tetragonal Al₄BP₅ in I-4m2, tetragonal by r2SCAN => ρ 2.431 g/cm3, average nearest-neighbor distance 2.280 Å, lattice parameter a 3.715 Å, lattice parameter c 27.09 Å, average Al-site bond length (4 nearest neighbors) 2.341 Å
tetragonal Hf₂TiAl in P4/mmm, tetragonal by r2SCAN => ρ 9.449 g/cm3, average nearest-neighbor distance 2.983 Å, lattice parameter a 4.265 Å, lattice parameter c 4.172 Å, average Ti-site bond length (12 nearest neighbors) 2.994 Å
triclinic LuZn₂SbSO₅ in P1, triclinic by r2SCAN => ρ 6.882 g/cm3, average nearest-neighbor distance 2.027 Å, lattice parameter a 5.341 Å, lattice constant b 5.520 Å, lattice parameter c 5.690 Å, average Lu-site bond length (5 nearest neighbors) 2.229 Å
monoclinic Na₂Ag₂ThS₄ in C2/m, monoclinic by r2SCAN => ρ 4.954 g/cm3, average nearest-neighbor distance 2.649 Å, lattice parameter a 15.14 Å, lattice constant b 4.100 Å, lattice parameter c 7.658 Å, angle between the a and c axes of the conventional cell 118.7 degrees
monoclinic Y₃LuGa₃B in Cm, monoclinic by r2SCAN => ρ 6.340 g/cm3, average nearest-neighbor distance 2.636 Å, lattice parameter a 8.510 Å, lattice constant b 7.784 Å, lattice parameter c 5.657 Å, angle between the a and c axes of the conventional cell 112.3 degrees
orthorhombic GaAlBN₃ in Imm2, orthorhombic by r2SCAN => ρ 4.552 g/cm3, average nearest-neighbor distance 1.773 Å, lattice parameter a 2.910 Å, lattice constant b 2.920 Å, lattice parameter c 12.84 Å, average N-site bond length (4 nearest neighbors) 1.813 Å
orthorhombic BaSrMgP₂ in Cmc2₁, orthorhombic by HSE06 => ρ 3.628 g/cm3, average nearest-neighbor distance 2.815 Å, lattice parameter a 4.417 Å, lattice constant b 17.09 Å, lattice parameter c 7.546 Å, average Mg-site bond length (4 nearest neighbors) 2.668 Å
Ca6SSe3Te2 in C2/m by r2SCAN => ρ 3.816 g/cm3, average nearest-neighbor distance 2.962 Å, lattice parameter a 18.66 Å, lattice constant b 4.272 Å, lattice parameter c 8.577 Å, angle between the a and c axes of the conventional cell 103.2 degrees
tetragonal HfVZn in P4/nmm, tetragonal by PBEsol => ρ 10.04 g/cm3, average nearest-neighbor distance 2.630 Å, lattice parameter a 3.674 Å, lattice parameter c 7.224 Å, average Zn-site bond length (9 nearest neighbors) 2.668 Å
hexagonal HfCuGa in P-6m2, hexagonal by r2SCAN => ρ 10.75 g/cm3, average nearest-neighbor distance 2.544 Å, lattice parameter a 4.141 Å, lattice parameter c 6.485 Å, average Cu-site bond length (3 nearest neighbors) 2.430 Å
TiVB4 in P6/mmm, 1 + 1 superlattice by r2SCAN => ρ 4.841 g/cm3, average nearest-neighbor distance 1.934 Å, lattice parameter a 3.004 Å, lattice parameter c 6.235 Å, mean Ti–neighbor distance (12 nearest neighbors) 2.360 Å, mean V–neighbor distance (12 nearest neighbors) 2.304 Å
GaAl3N2Bi2 in Cmm2 by r2SCAN => ρ 6.216 g/cm3, average nearest-neighbor distance 2.192 Å, lattice parameter a 6.356 Å, lattice constant b 8.379 Å, lattice parameter c 5.986 Å, average Bi-site bond length (5 nearest neighbors) 2.930 Å